We ran PBE against the same mixture on PbBe(OH)4 in P2_1 (compare: mixture) and found that its energy above the competing phase assemblage with the Perdew-Burke-Ernzerhof functional is 45 meV atom⁻¹.

We ran PBE against the same mixture on K2TiSiO5 in C2/m (compare: mixture) and found that its energy above the competing phase assemblage with the Perdew-Burke-Ernzerhof functional is -10 meV atom⁻¹.

When TaOs3SiB in P-62m (compare: mixture) is calculated with PBE against the same mixture, the energy above the competing phase assemblage with the Perdew-Burke-Ernzerhof functional is 48 meV atom⁻¹.

We ran PBE against the same mixture on Hf2Pd3 in P4/mmm (compare: mixture) and found that its energy above the competing phase assemblage with the Perdew-Burke-Ernzerhof functional is 97 meV atom⁻¹.

When BaSrS2 in R-3m (compare: mixture) is calculated with PBE against the same mixture, the energy above the competing phase assemblage with the Perdew-Burke-Ernzerhof functional is 12 meV atom⁻¹.

We ran PBE against the same mixture on Ni(OH)3 in R3 (compare: mixture) and found that its energy above the competing phase assemblage with the Perdew-Burke-Ernzerhof functional is -52 meV atom⁻¹.